Calculated properties

formula & space group & theory & remark & maximum zone-center phonon frequency (no LO-TO splitting) [cm-1] \\
\hline
Al3P2As & Pmm2 & GFN1-xTB (tight binding) & without LO-TO splitting & 416 \\